Calculated properties

PET-OMat-S (machine-learned potential) predicts that a 2D sheet of HfZrN$_2$I$_2$ has a lowest optical phonon frequency at Γ (imaginary shown as negative) of 59.37 cm⁻¹.
LDA predicts that ZnO has a lowest optical phonon frequency at Γ (imaginary shown as negative) of 94.61 cm⁻¹.
PBE gives MnFePtNi (space group Pmmm, #47) a lowest optical phonon frequency at Γ (imaginary shown as negative) of 127.8 cm⁻¹.
MACE-MPA-0 (machine-learned potential) gives Li$_2$TaNbO$_6$ (space group R$\bar{3}$, #148) ((0001) plane strained biaxially by -1.5%) a lowest optical phonon frequency at Γ (imaginary shown as negative) of -112.6 cm⁻¹.
PET-OMat-S (machine-learned potential) predicts that Li$_6$CoBi$_2$ (space group P$\bar{6}$2m, #189) has a lowest optical phonon frequency at Γ (imaginary shown as negative) of 29.24 cm⁻¹.
PET-OMat-S (machine-learned potential) predicts that TaRu$_2$N$_3$ (space group P$\bar{6}$m2, #187) has a lowest optical phonon frequency at Γ (imaginary shown as negative) of -182.0 cm⁻¹.
PBE predicts that ScGaN$_2$ (space group R$\bar{3}$m, #166) (keeping the ScInN$_2$ lattice) has a lowest optical phonon frequency at Γ (imaginary shown as negative) of -95.89 cm⁻¹ and an average high-frequency dielectric constant of 10.33.
MACE-MPA-0 (machine-learned potential) predicts that Zr$_2$Nb$_4$C$_3$N$_3$ (space group P3m1, #156) has a lowest optical phonon frequency at Γ (imaginary shown as negative) of 80.11 cm⁻¹.
PBE+rVV10L predicts that Mn3RhN (space group Pm-3m) has a lowest optical phonon frequency at Γ (imaginary shown as negative) of -121.5 cm⁻¹.
Measurements on unstrained BeF2 (amorphous) find a refractive index of 1.275 (visible light, printed wavelength doubtful). PBEsol predicts that α-quartz-type BeF$_2$ (+1.5% equibiaxial strain in (0001), other strain components zero) has a lowest optical phonon frequency at Γ (imaginary shown as negative) of 84.39 cm⁻¹, an average high-frequency dielectric constant of 1.809, a polarization-averaged long-wavelength refractive index of 1.345 and a birefringence Δn (n$_e$ − n$_o$) of 0.002.
PET-MAD-S 1.6 (machine-learned potential) gives a sheet of Sn3PbO4 (-1.6% uniaxial strain in its plane, at right angles to a shortest lattice vector) a lowest optical phonon frequency at Γ (imaginary shown as negative) of 60.20 cm⁻¹.
LDA predicts that NiAs-type NiS ((11$\bar{2}$0) plane strained biaxially by +2.4%) has a lowest optical phonon frequency at Γ (imaginary shown as negative) of 63.51 cm⁻¹.
PBE gives HfMoN$_2$ (space group P$\bar{6}$m2, #187) ((0001) plane strained biaxially by +2%) a lowest optical phonon frequency at Γ (imaginary shown as negative) of 29.18 cm⁻¹.
AM05 predicts that VW3 (space group Cmmm) has a lowest optical phonon frequency at Γ (imaginary shown as negative) of 99.13 cm⁻¹.
PET-MAD-S 1.6 (machine-learned potential) gives CdHgZnTe3 (space group P3m1) a lowest optical phonon frequency at Γ (imaginary shown as negative) of 23.09 cm⁻¹.
PET-OMat-S (machine-learned potential) gives Ba$_2$SnVO$_6$ (space group P4/mmm, #123) a lowest optical phonon frequency at Γ (imaginary shown as negative) of -486.2 cm⁻¹.
rev-vdW-DF2 predicts that TaSSe (space group P$\bar{6}$m2, #187) has a lowest optical phonon frequency at Γ (imaginary shown as negative) of 11.25 cm⁻¹.
PBE predicts that InGaPAs (space group P$\bar{4}$m2, #115) ((110) plane strained biaxially by -1.2%) has a lowest optical phonon frequency at Γ (imaginary shown as negative) of 52.22 cm⁻¹.
PET-OMat-S (machine-learned potential) gives L12 Fe$_3$Au a lowest optical phonon frequency at Γ (imaginary shown as negative) of 119.9 cm⁻¹.
AM05 gives CsCl (space group Pm-3m) (-4.5% biaxial strain in the (110) plane, other dimensions held) a lowest optical phonon frequency at Γ (imaginary shown as negative) of 96.92 cm⁻¹.
PET-MAD-S 1.6 (machine-learned potential) predicts that MoRh$_9$ (space group P$\bar{6}$m2, #187) has a lowest optical phonon frequency at Γ (imaginary shown as negative) of 39.47 cm⁻¹.
PET-MAD-S 1.6 (machine-learned potential) gives GaAl$_6$As$_7$ (space group R3m, #160) a lowest optical phonon frequency at Γ (imaginary shown as negative) of 38.17 cm⁻¹.
BLYP+D3(BJ) gives Ba$_2$Si (space group Fm$\bar{3}$m, #225) a lowest optical phonon frequency at Γ (imaginary shown as negative) of 83.62 cm⁻¹.
SevenNet-l3i5 (machine-learned potential) gives BaFe2HfO6 (space group R3) a lowest optical phonon frequency at Γ (imaginary shown as negative) of 108.2 cm⁻¹.
WC gives Ti$_2$CSn MAX phase ((0001) plane strained biaxially by +1.6%) a lowest optical phonon frequency at Γ (imaginary shown as negative) of 70.26 cm⁻¹.
PBEsol gives a sheet of ZrNCl (+2.4% biaxial strain in its plane) a lowest optical phonon frequency at Γ (imaginary shown as negative) of 73.11 cm⁻¹.
LDA predicts that a 2D sheet of GeO has a lowest optical phonon frequency at Γ (imaginary shown as negative) of 127.6 cm⁻¹.
PBE gives TlLuTe$_2$ (space group R$\bar{3}$m, #166) (keeping the TlSbTe$_2$ lattice) a lowest optical phonon frequency at Γ (imaginary shown as negative) of 39.23 cm⁻¹.
SevenNet-l3i5 (machine-learned potential) gives Pb$_5$ZnS$_4$Se$_2$ (space group C2/m, #12) a lowest optical phonon frequency at Γ (imaginary shown as negative) of -96.28 cm⁻¹.
SevenNet-0 (machine-learned potential) gives hcp Fe ((10$\bar{1}$0) plane strained biaxially by +1.5%) a lowest optical phonon frequency at Γ (imaginary shown as negative) of 119.8 cm⁻¹.
SevenNet-l3i5 (machine-learned potential) predicts that GaBAsSb (space group R3m, #160) has a lowest optical phonon frequency at Γ (imaginary shown as negative) of 73.80 cm⁻¹.
rVV10 gives SnSc2Te4 (space group R-3m) a lowest optical phonon frequency at Γ (imaginary shown as negative) of 39.41 cm⁻¹.